Calculated properties

When Co9ZnGa2 in P4/mmm (at 12 GPa) is calculated with PBEsol+DMFT, the largest lasting moment of a d shell in the paramagnet is 0.683 μB, the largest instantaneous moment of a d shell is 1.523 μB and the mass enhancement of the quasiparticles is 2.110.
When CSe2 in P42/mnm (started as P41212) is calculated with DFT-r2SCAN (remark: doubtful: it includes the strain energy of another functional's geometry), the energy relative to the P42/mnm structure is -7.93 meV/atom.
We ran SevenNet-l3i5 (machine-learned potential) on WCu4 in I4/m (remark: without LO-TO splitting) and found that its highest zone-center phonon is 245 cm-1.
When Mn2HfTeO8 in Cmmm (spins alternating (001) planes) is calculated with DFT-HSE06 (remark: doubtful: it includes the strain energy of another functional's geometry), the energy relative to the ferromagnetic start is -1047 meV per Mn atom.
We ran r2SCAN+rVV10 on Al8Pb in I4/mmm (on the lattice of Al8Ge) and found that its calculated band gap is 0.00 eV.
We ran MGGAC on In2AlSe4 in I-4 (+1.5% biaxial strain in the (001) plane, other dimensions held) and found that its calculated band gap is 0.00 eV.
We ran rev-vdW-DF2 on Ta3TiC2Ge2 in P3m1 (remark: doubtful: it includes the strain energy of another functional's geometry) and found that its formation energy is -0.64 eV/atom.
We ran LAK on SrGeSb2O8 in C2/m and found that its volume is 14.5 Å³/atom.
When NbMoRuPt in F-43m is calculated with DFT-HSE06 (remark: doubtful: it includes the strain energy of another functional's geometry), the formation energy is -0.02 eV/atom.
When niobium(V) fluoride in P4/n (at 6 GPa) is calculated with rev-vdW-DF2, the electron effective mass is 2.38 m_e.
When TiCuAgF8 in P3m1 (at 8 GPa) is calculated with DFT-PBEsol (remark: doubtful), the volume is 11.8 Å³/atom.
When Ag3Pd2Sn in C2 (at 7.5 GPa) is calculated with DFT-HSE06, the volume is 16.3 Å³/atom.